compound & space group & case & method & remark & result \\
\hline
zinc blende ZnS & F-43m & S_Zn, net spin 1 μB at charge +1 and 0 μB at charge 0 & DFT (r2SCAN) & one vibration describes it poorly; such values missed their lab check & effective phonon energy at charge +1, +1/0 configuration coordinate 12 meV; Huang-Rhys parameter for charge state 0, from the relaxed geometry of charge state +1 31; effective phonon energy at charge 0, +1/0 configuration coordinate 20 meV \\
zinc blende gallium(III) arsenide & - & N_As–H_i center, net spin 1 μB at charge 0 and 0 μB at charge -1, in a metastable form at charge 0 & DD-r2SCAN & one vibration describes it poorly; such values missed their lab check & effective phonon energy at charge 0, 0/-1 configuration coordinate 16 meV; Huang-Rhys parameter for charge state -1, from the relaxed geometry of charge state 0 36; effective phonon energy at charge -1, 0/-1 configuration coordinate 21 meV \\
α-quartz silicon dioxide & - & C_Si–v_O center, net spin 1 μB at charge +1 and 0 μB at charge 0, in a metastable form at charge 0 & DFT (r2SCAN) & one charge is never the lowest (negative U); one vibration describes it poorly; such values missed their lab check & effective phonon energy at charge +1, +1/0 configuration coordinate 21 meV; Huang-Rhys parameter for charge state 0, from the relaxed geometry of charge state +1 75; effective phonon energy at charge 0, +1/0 configuration coordinate 34 meV; spectral width of the emission at T = 0 K (e⁻ capture, initial q = +1) 0.51 eV \\
monoclinic zirconium oxide & P21/c & Pd_Zr, net spin 2 μB at charge +2 and 1 μB at charge +1, in a metastable form at charge +1 & DFT (r2SCAN) & the same atoms are lower as another defect; one charge would lose its carrier to a band; such values missed their lab check & effective phonon energy at charge +2, +2/+1 configuration coordinate 27 meV; relaxation energy in charge state +1, from the equilibrium geometry of charge state +2 0.62 eV; Huang-Rhys parameter for charge state +1, from the relaxed geometry of charge state +2 14; effective phonon energy at charge +1, +2/+1 configuration coordinate 32 meV; spectral width of the emission at T = 0 K (e⁻ capture, initial q = +2) 0.41 eV \\
Si2N2O & Cmc21 & B on Si's site, net spin 2 μB at charge +1 and 1 μB at charge 0 & hybrid DFT (HSE06) & such values missed their lab check & effective phonon energy at charge +1, +1/0 configuration coordinate 64 meV; relaxation energy in charge state 0, from the equilibrium geometry of charge state +1 0.91 eV; Huang-Rhys parameter for charge state 0, from the relaxed geometry of charge state +1 11; effective phonon energy at charge 0, +1/0 configuration coordinate 74 meV \\